| crystal | space group | case | functional | result |
|---|---|---|---|---|
| C | Fd-3m, no. 227 | +0.8% biaxial strain in the (001) plane | LCBOP (force field) | E_strained − E_unstrained 2.578 meV/atom; average of the two in-plane principal stresses (tension taken as positive) 8.938 GPa |
| ZnBeS2 | P-4m2, no. 115 | -3.6% uniaxial strain along [001] | PBE | cell volume per atom 17.0 Å^3/atom |